Calculated properties

We ran ωB97X-D3(BJ) on the transition state of the gas-phase protolysis RhCl3 + PH3 → Rh(PH2)Cl2 + HCl (triplet path) and found that its Rh-Cl distance (breaking bond) is 2.51 Å, its Rh-Cl Mayer bond order (breaking bond) is 0.58, its H-P distance (breaking bond) is 1.72 Å, its H-P Mayer bond order (breaking bond) is 0.43, its Rh-P distance (forming bond) is 2.22 Å and its Rh-P Mayer bond order (forming bond) is 1.08.